Crystal, Case, Theory, "Distance from the As atom to its nearest neighbour, O (charge +5) [Å]", "Distance from the As atom to its nearest neighbour, O (charge +3) [Å]", "Distance from the As atom to its nearest neighbour, O (charge +1) [Å]", "Distance from the As atom to its nearest neighbour, O (charge -1) [Å]", "Distance from the As atom to its nearest neighbour, Si (charge -3) [Å]", "Distance from the As atom to its nearest neighbour, Si (charge -5) [Å]"
zircon-type hafnium silicate, interstitial arsenic atom (Asᵢ), r2SCAN, 1.65, 1.74, 1.97, 2.03, 2.20, 2.17